1. TeMoN3F3 (Cm, no. 8): DFT (PBEsol) (remark: doubtful) lattice constant a 8.292 Å, lattice constant b 9.805 Å, lattice constant c 4.376 Å, mean distance from the Te site to its 6 nearest neighbours 2.595 Å
2. VTiSi2 (Immm, no. 71), +2% uniaxial strain parallel to [001]: DFT (PBEsol) lattice constant a 3.384 Å, lattice constant b 4.183 Å, lattice constant c 7.586 Å, density 4.793 g/cm³, mean distance to the nearest neighbour 2.534 Å, shortest distance from Ti to its first shell of neighbours 2.557 Å
3. Zr2PbBaO6 (P4/mmm, no. 123), -3% uniaxial strain parallel to [110]: DFT (LDA) lattice constant a 4.106 Å, lattice constant c 8.310 Å, density 7.392 g/cm³, mean distance to the nearest neighbour 2.215 Å, shortest distance from Zr to its first shell of neighbours 2.053 Å, longest distance from Zr to its first shell of neighbours 2.099 Å
4. SiGe5N8 (Pm, no. 6): DFT (r2SCAN) lattice constant a 7.966 Å, lattice constant b 3.052 Å, lattice constant c 7.980 Å, density 4.967 g/cm³, mean distance to the nearest neighbour 1.805 Å, β of the conventional cell 119.9 °